First-principles data

ordered AlP0.5As0.25Sb0.25 (Cm) was studied in GFN1-xTB (tight binding), where its wavenumber of the lowest-lying optical phonon at the Brillouin zone centre (negative if imaginary) equals 13.28 1/cm. Within DFT-PBE, Ag7InO4 (C2/m) (under 10 GPa) is found to have a maximum distance from In to its first-shell neighbors of 2.239 Å and a change in cell volume of -16.09 %. NaMgHBr2 (P2/m) was studied in PBE+D3(BJ), where its formation energy equals -1.22 eV per atom. Within DFT-PBE, Cu2Sb-type Mn2Sb (+1.5% [001] uniaxial strain) (remark: doubtful) is found to have a strain energy per atom of 1.003 meV/atom. Within SevenNet-l3i5 (machine-learned potential), ordered Sn0.5Si0.5O2 (C2) is found to have a wavenumber of the lowest-lying optical phonon at the Brillouin zone centre (negative if imaginary) of -43.36 1/cm. ReMo3S6Se2 (P-6m2) was studied in PBE+D3(BJ), where its volume equals 17.9 Å^3/atom. A 2D sheet of GaBiSe2Te (lattice parameters set to BiSbSe2Te values) was studied in revPBE, where its calculated band gap Eg equals 0.00 eV. SiTi (I-4m2) was studied in DFT-PBE, where its crystal density equals 3.942 g/cm³, its average nearest-neighbour interatomic distance equals 2.517 Å, its cell parameter a equals 4.846 Å, its c-axis length equals 2.725 Å and its average Ti-site bond length (6 nearest neighbors) equals 2.586 Å. In the lab, SiTi (Pnma) shows a density of 4.32 g/cm³ (X-ray). Within DFT (LDA), rock-salt TiN is found to have a bulk modulus B0 of 325 GPa. In experiments on it, the bulk modulus is 292 GPa. VTiW2S8 (Pmm2) was studied in PBE+D3(BJ), where its D(E) averaged from about 0.4 eV below to about 0.4 eV above EF equals 0.474 states/eV per atom. ordered WHfSe0.5S0.5Te3 (Pm) (lattice parameters set to W2Mo2SeSTe6 values) was studied in rev-vdW-DF2, where its calculated band gap Eg equals 0.00 eV. Within WC, Ti2ZrPb3O9 (Cm) (under biaxial strain of -0.5% in the (001) plane) (remark: doubtful) is found to have an electron effective mass of 0.79 m_0.